DFT results

We ran AMSET without the carriers' screening of phonons (r2SCAN's bands fitted to HSE06's, with spin-orbit coupling) on Cd3Te2S [P3m1] and found that its n-type carrier mobility at 600 K computed with AMSET is 140 cm2/V·s, its n-type PF_max at 600 K calculated with AMSET is 3.8 μW/(cm K²), its S (AMSET, ne = 10¹⁹ cm⁻³, T = 600 K) is -152 uV/K, its peak n-type ZT at 600 K with an assumed lattice thermal conductivity is 0.19, its AMSET-calculated n-type mobility at 600 K along the axis with the second-highest mobility is 136 cm2/V·s and its intrinsic electron–polar-phonon scattering rate at 600 K is 78.4 per ps.